First-principles data

| formula | symmetry | case | method | remark | energy relative to the P63/mmc structure [meV/atom] |
|---|---|---|---|---|---|
| zirconium mononitride (ZrN) | P-6m2 | - | PET-OMAD-S (machine-learned potential) | - | 364.7 |
| C15 MgZn₂ | Fd-3m | starting from the Fd-3m phase | revTPSS | doubtful: it includes the strain energy of another functional's geometry | -0.09 |
| antifluorite disodium telluride | - | - | DFT (PBE) | - | -72.29 |
| BN | P-6m2 | - | rev-vdW-DF2 | - | -2.37 |